DFT results

formula	space group	functional	C44 [GPa]
Cd2WGeO6	R3	PET-OMat-S (machine-learned potential)	29.52